formula  system  method  remark  energy of the final state relative to the neutral passivated site alone and a hole at the valence edge of Si0.5Ge0.5 [eV]
SiO2 layer on Si0.5Ge0.5(001) strained to match silicon in-plane  Si dangling bond (backed by two Si and one Ge, a centre of the Pb family) near the interface, 0.9 Å into the Si0.5Ge0.5 from interface 1, total charge +1, reaction: Si-H → bare Si + H in a nearby bond  HISS  one path at one site in one model; the products have a lower arrangement; the same calculation in HSE06 missed its lab check  2.34